Computed values

GGA-PBEsol run on Cs3O4F (I4/mmm) finished: ΔEf = -1.30 eV atom⁻¹
PET-OMat-S (machine-learned potential) run on Ta4 V1 (I4/m) finished: ΔEf = 0.02 eV atom⁻¹
GGA-PBEsol run on Co6 Ir1 Mo1 (P4/mmm) finished: ΔEf = 0.03 eV atom⁻¹
GGA-PBEsol run on Hf3ZrIn2C2 (P-3m1) finished: ΔEf = -0.79 eV atom⁻¹
LDA run on Ba2Zn2PAsO (Cm) (remark: doubtful: it includes the strain energy of another functional's geometry) finished: ΔEf = -1.29 eV atom⁻¹
GGA-PBEsol run on Nb3 Pt5 (P4/mmm) finished: ΔEf = -0.63 eV atom⁻¹
r2SCAN+SOC run on Ca1 N2 Zr1 (R-3m) finished: ΔEf = -1.77 eV atom⁻¹
LDA run on Zr2V2CN3 (Cmmm) (remark: doubtful: it includes the strain energy of another functional's geometry) finished: ΔEf = -1.60 eV atom⁻¹
PET-OMat-S (machine-learned potential) run on Fe3Sn (Pm-3n) finished: ΔEf = 0.09 eV atom⁻¹
LAK run on Ca4Hf3O10 (I4/mmm) (remark: doubtful: it includes the strain energy of another functional's geometry) finished: ΔEf = -3.55 eV atom⁻¹
GGA-PBEsol run on C2 K2 Mg1 O6 (R-3m) finished: ΔEf = -1.99 eV atom⁻¹
HSE run on B2 Ni2 Pd1 Ru1 (Fmm2) (remark: doubtful: it includes the strain energy of another functional's geometry) finished: ΔEf = -0.05 eV atom⁻¹